{"compound": "sapphire (aluminium oxide)", "system": "Os_Al center, total spin moment of 3 μB in the +2 charge state and 2 μB in the +1 charge state", "method": "DD-r²SCAN", "charge-state transition level (2+/+) referenced to the VBM [eV]": 3.17, "charge-state transition level (2+/+) under the CBM [eV]": 6.98}
{"compound": "face-centered cubic barium metal", "system": "relaxed using the r2SCAN functional", "method": "HSE06", "remark": "this method found a gap on its coarse mesh, which may be false; the lattice has imaginary phonons at 295 K in one or more functionals", "ballistic conductance per unit area across the (001) plane [×10¹⁵ S/m²]": 0.0843, "ballistic conductance per unit area across the (110) plane [×10¹⁵ S/m²]": 0.0828, "ballistic conductance per unit area across the (111) plane [×10¹⁵ S/m²]": 0.0770}
{"compound": "gas-phase reaction Al(EtCp)(CH3)2 → Al(CH3)2 + EtCp", "method": "a collision-limit estimate on CCSD(T)//PBE0-D3(BJ) with Lindemann falloff", "remark": "not checked against measurements", "upper bound on the rate constant as log10(k/s⁻¹), 300 °C, 100 Pa N2": -10.2}
{"compound": "otherwise H-covered Ge(110)", "system": "reaction GeCl4(g) → GeCl3* + Cl* (dissociative adsorption) at two bonded surface atoms (bare Ge and bare Ge), 1.36 nm² cell", "method": "rev-vdW-DF2//r²SCAN+rVV10", "remark": "not checked against measurements", "adsorption energy before reaction (negative if bound) [eV]": -0.35, "energy change on going from the separated reactants to the product [eV]": -1.94}
{"compound": "cubic SrTiO3", "space_group": "Pm-3m", "system": "Zn on Sr's site, with the pure elements as reservoirs", "method": "rev-vdW-DF2 with HSE06 band edges", "remark": "not checked against measurements", "E_form (E_F at midgap) [eV]": 5.32, "preferred defect charge q with the electron chemical potential at mid-gap [e]": 0.00}
{"compound": "L21 ScNi2In", "system": "relaxed using the r2SCAN functional", "method": "HSE06", "⟨v_F⟩ [×10⁵ m/s]": 7.10}
{"compound": "gas-phase reaction SiF2(CH3)2 → SiF2CH2 + CH4", "method": "RPBE//PBE0-D3(BJ)", "remark": "not checked against measurements", "heat of reaction, ΔH, at 298 K [kJ/mol]": 248.1}
{"compound": "the reaction SiI2* → SiI* + I* on Si-terminated PtSi(011) (axes b < a < c)", "method": "harmonic transition-state theory on r²SCAN+rVV10//rev-vdW-DF2", "remark": "the same calculation in rev-vdW-DF2 missed its lab check on barriers", "log10 k_f(200 °C) in s⁻¹": 12.2, "log10 k_f(300 °C) in s⁻¹": 12.2, "log10 k_f(400 °C) in s⁻¹": 12.2, "log10 of the reverse rate coefficient in s⁻¹ per surface site at 300 °C, for unit coverages of the reacting species": 6.6, "log10 of the reactive sticking coefficient at 300 °C": 0.0}
{"compound": "4H-carborundum", "system": "B_Si-H_i, most stable geometry for each charge state", "method": "HSE06", "remark": "not checked against measurements", "charge-state transition level (0/−) referenced to the VBM [eV]": 3.08, "pressure derivative of the (0/-1) level position above the valence-band maximum [meV/GPa]": 6, "pressure derivative of the (0/-1) level depth below the conduction-band minimum [meV/GPa]": -3}
{"compound": "SnCl2(NH3) → SnCl2 + NH3 (gas phase)", "method": "ωB97M-V//ωB97X-D3(BJ)", "remark": "not checked against measurements", "dissociation energy at 0 K [eV]": 0.91}
{"compound": "gaseous Ru(cod)(CO)2", "system": "name: dicarbonyl(1,5-cyclooctadiene)ruthenium", "method": "binary-encounter-Bethe (BEB) theory on Hartree-Fock orbitals with an ωB97M-V threshold", "remark": "not checked against measurements; Hartree-Fock's electronic state may differ from DFT's", "Maxwellian-averaged ionization rate coefficient at an electron temperature of 2 eV [m³/s]": 1.1e-15, "Maxwellian-averaged ionization rate coefficient at an electron temperature of 3 eV [m³/s]": 7.2e-15, "Maxwellian-averaged ionization rate coefficient at an electron temperature of 5 eV [m³/s]": 4e-14, "Maxwellian-averaged ionization rate coefficient at an electron temperature of 10 eV [m³/s]": 2e-13}
{"compound": "NbP", "space_group": "I41md", "system": "free-standing 0.44 nm thick (112) film, 4 atomic layers, unlike faces with the top one Nb-terminated", "method": "r2SCAN", "remark": "not checked against measurements", "excess energy with respect to bulk at 0 K [eV atom⁻¹]": 0.869, "energy relative to bulk, normalised to the nominal surface area (T = 0 K) [J m⁻²]": 1.89}
{"compound": "V3Co", "space_group": "Pm-3n", "system": "r2SCAN structure", "method": "PBEsol", "ρ₀λ figure of merit in the constant-mean-free-path approximation [×10⁻¹⁶ Ω m²]": 13.0}
{"compound": "bare RuAl(110) surface", "system": "Cl atom (in ClGa; bonded to Ga) of reacted GaCl3 (split into ClGa (on Ru) and 2 × Cl (on Al and Ru)), θ = 1.00 nm⁻²", "method": "RPBE ΔSCF on r²SCAN+rVV10 geometries", "remark": "its lab check passed, but had no case like this; other products may be lower; a charge-transfer final state, so the main line may lie higher", "Cl 2p3/2 core-level binding energy relative to E_F (calibrated against one experimental peak) [eV]": 198.39}
{"compound": "Pt(MeCp)Me3 adsorbed on bare monoclinic ZrO2(-111)", "system": "molecularly adsorbed at 0.75 per nm²", "method": "r²SCAN+rVV10", "remark": "not checked against measurements", "adsorption energy, defined as E(adsorbate/surface) − E(surface) − E(free adsorbate) [eV]": -1.09}
{"compound": "ordered Hf0.5Zr0.5O2", "space_group": "#7", "system": "F_O-F_O, polar orthorhombic phase, Hf and Zr in alternate (001) planes, charge -2, on the O site with 2 Zr at 2.04 to 2.16 Å and 1 Hf at 2.13 Å and the O site with 2 Zr at 2.03 to 2.16 Å and 1 Hf at 2.13 Å, atom: F with 1 Hf at 2.16 Å, 2 Zr at 2.20 to 2.37 Å, 4 O at 2.52 to 2.75 Å and 1 F at 2.53 Å, part of the defect", "method": "HSE06 ΔSCF on r²SCAN geometries", "remark": "such values missed their lab check, which had only other elements", "F 1s core-level binding energy shift relative to substitutional F on the O site in charge state +1 [eV]": -0.84}
{"compound": "BH3 adsorbed on Ir(111) precovered with 7.8 F per nm²", "system": "1.03 nm² cell", "method": "rev-vdW-DF2", "d(B_ads–Ir_surf), shortest [Å]": 2.12, "d(H_ads–Ir_surf), shortest [Å]": 1.82, "maximum B-H bond length within the adsorbate [Å]": 1.34}
{"compound": "interstitially incorporated Ru in amorphous HfAl2O5", "system": "charge state +2, averaged over cells", "method": "r2SCAN", "remark": "a learned potential made the glass", "Bader charge of ruthenium (Ru) at the beginning of the diffusion hop [e]": 1.06, "net spin moment at the initial site of the migration path [Bohr magnetons]": 0, "minimum Ru–neighbour separation at the beginning of the migration path [Å]": 2.06, "strain energy of the amorphous host at the initial state of the hop [eV]": 2.96}
{"compound": "rupture of the Si–N linkage upon HF2⁻ attack on Si(NH2)3–NHSiF3 (a molecular model of silicon nitride) in aqueous media", "system": "microsolvated by 3 extra waters, 1 mol/L etchant, associative route", "method": "r²SCAN-D4/SMD//B3LYP-D4", "remark": "this method missed its lab check", "Gibbs energy change ΔG for forming the prereaction complex from the separated reactants at 25 °C [kJ/mol]": 14.5, "ΔG of TS1 for Si-F bond formation at 25 °C with respect to the separate reactants [kJ/mol]": 37.9, "ΔG(INT1, adduct) at 25 °C relative to separated reactants [kJ/mol]": -39.9, "Gibbs energy ΔG at 25 °C of transition state 2 (2 hydrogen transfers) referenced to infinitely separated reactants [kJ/mol]": 26.7, "ΔG(separated reactants → adduct Int2) at 25 °C [kJ/mol]": 34.3, "G_rel of the product complex (25 °C, reference: infinitely separated reactants) [kJ/mol]": -16.1}
{"compound": "gas-phase reaction Ru(EtCp)Et(CO)2 + H2 → Ru(EtCp)H(CO)2 + C2H6", "method": "r²SCAN-D4//PBE0-D3(BJ)", "remark": "not checked against measurements; oxidative addition wasn't searched", "enthalpy of activation at 298 K (one step, relative to separated reactants) [kJ/mol]": 175.0}
{"compound": "O vacancy with added Cl near the amorphous Al2O3/amorphous In3GaZn2O8 interface", "system": "0.4 Å into the a-Al2O3 from interface 1", "method": "HISS", "remark": "one site in one model; not checked against measurements", "detachment energy of chlorine as a free atom, with the charge state staying at +1 [eV]": 5.07}
{"compound": "clean (111) surface of copper", "system": "reaction [CHO2]* + HfCp(NMe2)3 → NMe2* + [CHO2]Hf(C5H5)(NMe2)2* (HfCp(NMe2)3 = (cyclopentadienyl)tris(dimethylamido)hafnium) at a full inhibitor layer of HCOOH (bound by HCOOH → CHO2* + ½ H2; 6.7 per nm²), less one molecule per cell,, A = 1.48 nm² per cell", "method": "rev-vdW-DF2//r²SCAN+rVV10", "remark": "not checked against measurements; an unconfirmed saddle", "ΔE_TS (vs. separated reactants) [eV]": -0.29, "activation barrier from the adsorbed state [eV]": 0.51}
{"compound": "non-crystalline InGaZnO4 formed by cooling at 270 kelvin per picosecond", "system": "In atom (bonded to 5 O; to 6 O without the defect; 2.26 Å from the defect) at an O vacancy (charge 0; the missing O was bonded to 2 In, 1 Ga and 1 Zn; nearest metals Ga at 1.6 Å, In at 1.9 Å, Zn at 2.0 Å, In at 2.3 Å and In at 3.6 Å)", "method": "LAK on r²SCAN geometries", "remark": "such values missed their lab check, which had only other elements; a learned potential made the glass", "indium-115 quadrupolar coupling C_Q [MHz]": 217}
{"compound": "gas-phase reaction Mn(Me-amd)2 → Mn(Me-amd) + Me-amd", "system": "Me-amd: N,N'-dimethylacetamidinato", "method": "a collision-limit estimate on CCSD(T)//PBE0-D3(BJ)", "remark": "not checked against measurements; the program warned about an electronic state", "log10 of the upper-bound first-order rate constant (s⁻¹) in the high-pressure limit at 200 °C": -25.0, "log10 of the upper-bound first-order rate constant (s⁻¹) in the high-pressure limit at 300 °C": -17.2, "log10 of the upper-bound first-order rate constant (s⁻¹) in the high-pressure limit at 400 °C": -11.7}